{"compound": "CaNdNi4P4", "space_group": "P4/mmm", "system": "(103) surface", "method": "DFT-r2SCAN", "E_ads(H) from r2SCAN [eV]": 0.03, "E_ads(S) from r2SCAN [eV]": -1.427, "E_ads(H) − E_ads(S) (r2SCAN) [eV]": 1.46}
{"compound": "TlSnTe2", "space_group": "P-3m1", "system": "(20-21) surface", "method": "r2SCAN+rVV10", "remark": "perhaps lowered by a distortion", "surface energy per unit area [J/m^2]": 0.39}
{"compound": "(001) CaBiTaO5 surface", "space_group": "#61", "method": "DFT-r2SCAN", "surface energy per unit area [J/m^2]": 0.68}
{"compound": "Ca4PtZn3", "space_group": "#25", "system": "neutral Zn-site vacancy", "method": "DFT-r2SCAN", "change in total cell magnetization due to one vacancy [μ_B]": 0.00}